{"formula": "K2TaNbO6", "sg": "Fm-3m", "xc": "PBE", "highest Γ-point phonon frequency of the simulation cell [cm^-1]": 866.4}